Calculated properties

| formula | space group | case | functional | remark | result |
|---|---|---|---|---|---|
| monoclinic HfO2 | P21/c | (110) surface, 10.8 Å film | HSE12 | - | ionization potential (IP) 7.1 eV |
| La8Si5As | I-4 | neutral As-on-Si antisite (site 1 of 2), 28-atom cell | PBEsol | - | DOS within ~0.4 eV of EF 0.685 states/eV per atom |
| α-Mg2C3 | - | substitutional Li impurity at the Mg site (LiMg), 1-in-16 replacement | PBEsol | doubtful: the moment doesn't fit the electron count, so bands are partly filled on this k-mesh | theoretical width of the largest electronic gap close to EF 1.434 eV; theoretical energy gap between occupied and unoccupied states 0.000 eV |
| Ca2Pd6Sn | P-3m1 | (0001) facet, 17.9-Å-thick slab | r²SCAN | - | mean nearest-neighbor separation 2.683 Å; vertical distance between the film's topmost and bottommost nuclei 15.87 Å; shortest interatomic distance d_min 2.573 Å |
| Lu4Zr3O12 | P-1 | neutral Zr vacancy (site 1 of 2), 38-atom cell, from the pure elements | r2SCAN+D3(BJ)-ATM | doubtful: it includes the strain energy of another functional's geometry | ΔEf 16.9 eV |
| Sc3GeS2 | Immm | (001) facet, 22.3-Å-thick slab | r2SCAN+SOC | - | vacuum work function 2.6 eV |
| Mg4Pd2Sn5 | P2/m | neutral Mg vacancy defect (VMg) (next to 4 Pd), periodic cell with 33 atoms | HSE06 | - | DOS within ~0.4 eV of EF 0.326 states/eV per atom |
| Ti2FeIr | Fm-3m | (110) facet, 4.3-Å-thick slab | r²SCAN | doubtful | DOS within ~0.2 eV of EF 1.051 states/eV per atom; spin polarization near the Fermi level -41.43 %; largest local spin magnetic moment μ_spin 2.462 μB |